Al<sub>3</sub>FeSr (Pm-3m)
functional: r²SCAN
Fe 3d PDOS per atom integrated over occupied states: 7.2
centroid of the occupied Fe 3d PDOS (E<sub>F</sub> = 0): -2.00 eV
Al 3p PDOS per atom integrated over occupied states: 2.3
centroid of the occupied Al 3p PDOS (E<sub>F</sub> = 0): -2.72 eV

Ca<sub>2</sub>In<sub>9</sub>La (P4/mmm)
functional: r²SCAN
La 5d PDOS per atom integrated over occupied states: 2.5
centroid of the occupied La 5d PDOS (E<sub>F</sub> = 0): -2.15 eV
La 4f PDOS per atom integrated over occupied states: 0.1
centroid of the occupied La 4f PDOS (E<sub>F</sub> = 0): -1.22 eV
In 5s PDOS per atom integrated over occupied states: 1.2
centroid of the occupied In 5s PDOS (E<sub>F</sub> = 0): -5.13 eV

NbPd<sub>4</sub>V (Pmmm)
functional: r²SCAN
Nb 4d PDOS per atom integrated over occupied states: 4.1
centroid of the occupied Nb 4d PDOS (E<sub>F</sub> = 0): -2.63 eV
V 3d PDOS per atom integrated over occupied states: 3.7
centroid of the occupied V 3d PDOS (E<sub>F</sub> = 0): -1.65 eV
Pd 4d PDOS per atom integrated over occupied states: 9.2
centroid of the occupied Pd 4d PDOS (E<sub>F</sub> = 0): -3.37 eV

Pd2Cu2Au3 (C2/m)
functional: r²SCAN
Pd 4d PDOS per atom integrated over occupied states: 9.5
centroid of the occupied Pd 4d PDOS (E<sub>F</sub> = 0): -2.47 eV
Cu 3d PDOS per atom integrated over occupied states: 9.8
centroid of the occupied Cu 3d PDOS (E<sub>F</sub> = 0): -2.26 eV
Au 5d PDOS per atom integrated over occupied states: 9.7
centroid of the occupied Au 5d PDOS (E<sub>F</sub> = 0): -4.48 eV

Bi2CoTiO6 (P21/c)
functional: r2SCAN+U
Ti 3d PDOS per atom integrated over occupied states: 1.9
band center ε_3d − E<sub>VBM</sub> of occupied Ti states: -3.77 eV
O 2p PDOS per atom integrated over occupied states: 5.0
band center ε_2p − E<sub>VBM</sub> of occupied O states: -3.10 eV

La2Ru3Al (P63/mmc)
functional: r²SCAN
La 5d PDOS per atom integrated over occupied states: 2.4
centroid of the occupied La 5d PDOS (E<sub>F</sub> = 0): -2.25 eV
La 4f PDOS per atom integrated over occupied states: 0.2
centroid of the occupied La 4f PDOS (E<sub>F</sub> = 0): -1.62 eV
Ru 4d PDOS per atom integrated over occupied states: 7.3
centroid of the occupied Ru 4d PDOS (E<sub>F</sub> = 0): -2.10 eV

InSbTa<sub>6</sub> (Pm-3)
functional: r²SCAN
Sb 5s PDOS per atom integrated over occupied states: 1.4
centroid of the occupied Sb 5s PDOS (E<sub>F</sub> = 0): -10.88 eV
Sb 5p PDOS per atom integrated over occupied states: 3.4
centroid of the occupied Sb 5p PDOS (E<sub>F</sub> = 0): -4.50 eV

AuLa<sub>2</sub>Pt (Pmc2<sub>1</sub>)
functional: r²SCAN
Au 5d PDOS per atom integrated over occupied states: 9.5
centroid of the occupied Au 5d PDOS (E<sub>F</sub> = 0): -5.22 eV

Rb$_2$KTl$_3$Cl$_6$ (C2/m)
functional: r2SCAN+rVV10
Tl 6p PDOS per atom integrated over occupied states: 0.7
Cl 3p PDOS per atom integrated over occupied states: 5.6
band center ε_3p − E<sub>VBM</sub> of occupied Cl states: -1.39 eV

Cl<sub>8</sub>H<sub>5</sub>N<sub>6</sub>O<sub>2</sub>P<sub>5</sub> (P-1)
functional: r2SCAN+rVV10
H 1s PDOS per atom integrated over occupied states: 0.4
band center ε_1s − E<sub>VBM</sub> of occupied H states: -6.72 eV
Cl 3p PDOS per atom integrated over occupied states: 5.2
band center ε_3p − E<sub>VBM</sub> of occupied Cl states: -2.59 eV

Cd2Fe3O8 (C2)
functional: r2SCAN+U
Cd 4d PDOS per atom integrated over occupied states: 9.9
band center ε_4d − E<sub>VBM</sub> of occupied Cd states: -6.79 eV
Fe 3d PDOS per atom integrated over occupied states: 5.6
band center ε_3d − E<sub>VBM</sub> of occupied Fe states: -5.80 eV
O 2p PDOS per atom integrated over occupied states: 5.0
band center ε_2p − E<sub>VBM</sub> of occupied O states: -3.01 eV

Ag<sub>2</sub>Br<sub>4</sub>K (C2/c)
functional: r2SCAN+rVV10
K 3p PDOS per atom integrated over occupied states: 6.0
centroid of the occupied K 3p PDOS (E<sub>F</sub> = 0): -12.94 eV
Ag 4d PDOS per atom integrated over occupied states: 9.8
centroid of the occupied Ag 4d PDOS (E<sub>F</sub> = 0): -3.07 eV
Br 4p PDOS per atom integrated over occupied states: 5.5
centroid of the occupied Br 4p PDOS (E<sub>F</sub> = 0): -2.44 eV

BeF<sub>6</sub>Li<sub>4</sub> (Cc)
functional: r²SCAN
F 2p PDOS per atom integrated over occupied states: 5.8
band center ε_2p − E<sub>VBM</sub> of occupied F states: -1.10 eV

SrBr<sub>2</sub>·2H<sub>2</sub>O (C2/c)
functional: r²SCAN
O 2p PDOS per atom integrated over occupied states: 5.0
band center ε_2p − E<sub>VBM</sub> of occupied O states: -4.90 eV
H 1s PDOS per atom integrated over occupied states: 0.4
band center ε_1s − E<sub>VBM</sub> of occupied H states: -7.42 eV
Br 4p PDOS per atom integrated over occupied states: 5.7
band center ε_4p − E<sub>VBM</sub> of occupied Br states: -0.87 eV

Ru<sub>6</sub>Ti<sub>5</sub>Zn (Immm)
functional: r²SCAN
Ti 3d PDOS per atom integrated over occupied states: 2.8
centroid of the occupied Ti 3d PDOS (E<sub>F</sub> = 0): -2.35 eV
Ru 4d PDOS per atom integrated over occupied states: 7.5
centroid of the occupied Ru 4d PDOS (E<sub>F</sub> = 0): -2.46 eV
Zn 3d PDOS per atom integrated over occupied states: 9.9
centroid of the occupied Zn 3d PDOS (E<sub>F</sub> = 0): -6.77 eV

AlMg<sub>3</sub>Pt<sub>4</sub> (P4/mmm)
functional: r²SCAN
Pt 5d PDOS per atom integrated over occupied states: 9.3
centroid of the occupied Pt 5d PDOS (E<sub>F</sub> = 0): -3.70 eV
Al 3p PDOS per atom integrated over occupied states: 2.4
centroid of the occupied Al 3p PDOS (E<sub>F</sub> = 0): -5.12 eV

La6AgAl2 (Immm)
functional: r²SCAN
La 5d PDOS per atom integrated over occupied states: 2.2
centroid of the occupied La 5d PDOS (E<sub>F</sub> = 0): -1.10 eV
La 4f PDOS per atom integrated over occupied states: 0.1
centroid of the occupied La 4f PDOS (E<sub>F</sub> = 0): -0.76 eV
Ag 4d PDOS per atom integrated over occupied states: 9.7
centroid of the occupied Ag 4d PDOS (E<sub>F</sub> = 0): -4.87 eV

Br<sub>2</sub>PdS (P-1)
functional: r2SCAN+rVV10
Pd 4d PDOS per atom integrated over occupied states: 8.9
band center ε_4d − E<sub>VBM</sub> of occupied Pd states: -2.30 eV
S 3p PDOS per atom integrated over occupied states: 4.1
band center ε_3p − E<sub>VBM</sub> of occupied S states: -4.00 eV
Br 4p PDOS per atom integrated over occupied states: 5.2
band center ε_4p − E<sub>VBM</sub> of occupied Br states: -2.59 eV

FeIn<sub>2</sub>Te<sub>4</sub> (I-42m)
functional: r2SCAN+rVV10
Fe 3d PDOS per atom integrated over occupied states: 6.5
band center ε_3d − E<sub>VBM</sub> of occupied Fe states: -3.01 eV
In 5s PDOS per atom integrated over occupied states: 1.1
band center ε_5s − E<sub>VBM</sub> of occupied In states: -6.12 eV
In 5p PDOS per atom integrated over occupied states: 1.7
Te 5s PDOS per atom integrated over occupied states: 1.7

BiP<sub>2</sub>Sc<sub>4</sub> (Cmcm)
functional: r²SCAN
Sc 3d PDOS per atom integrated over occupied states: 1.9
centroid of the occupied Sc 3d PDOS (E<sub>F</sub> = 0): -2.21 eV
Bi 6s PDOS per atom integrated over occupied states: 1.7
centroid of the occupied Bi 6s PDOS (E<sub>F</sub> = 0): -11.31 eV
Bi 6p PDOS per atom integrated over occupied states: 4.0
centroid of the occupied Bi 6p PDOS (E<sub>F</sub> = 0): -2.84 eV

K<sub>2</sub>LiSe<sub>4</sub>Ta (Fddd)
functional: r2SCAN+rVV10
K 3p PDOS per atom integrated over occupied states: 6.0
band center ε_3p − E<sub>VBM</sub> of occupied K states: -13.39 eV
Ta 5d PDOS per atom integrated over occupied states: 3.8
Se 4p PDOS per atom integrated over occupied states: 4.8
band center ε_4p − E<sub>VBM</sub> of occupied Se states: -1.69 eV

AsBaO<sub>6</sub>Te (P312)
functional: r²SCAN
Ba 5p PDOS per atom integrated over occupied states: 5.9
centroid of the occupied Ba 5p PDOS (E<sub>F</sub> = 0): -12.78 eV
As 4s PDOS per atom integrated over occupied states: 0.7
centroid of the occupied As 4s PDOS (E<sub>F</sub> = 0): -11.74 eV
As 4p PDOS per atom integrated over occupied states: 1.1
centroid of the occupied As 4p PDOS (E<sub>F</sub> = 0): -7.63 eV

C<sub>15</sub>H<sub>14</sub>N<sub>4</sub>O<sub>4</sub> (P-1)
functional: r2SCAN+rVV10
C 2p PDOS per atom integrated over occupied states: 2.8
band center ε_2p − E<sub>VBM</sub> of occupied C states: -4.78 eV
H 1s PDOS per atom integrated over occupied states: 0.7
band center ε_1s − E<sub>VBM</sub> of occupied H states: -5.62 eV
O 2p PDOS per atom integrated over occupied states: 4.4
band center ε_2p − E<sub>VBM</sub> of occupied O states: -3.88 eV

BaCaMoO<sub>6</sub>Sr (F-43m)
functional: r²SCAN
Ba 5p PDOS per atom integrated over occupied states: 5.9
band center ε_5p − E<sub>VBM</sub> of occupied Ba states: -10.74 eV
Mo 4d PDOS per atom integrated over occupied states: 3.3
band center ε_4d − E<sub>VBM</sub> of occupied Mo states: -4.05 eV
O 2p PDOS per atom integrated over occupied states: 5.1
band center ε_2p − E<sub>VBM</sub> of occupied O states: -1.83 eV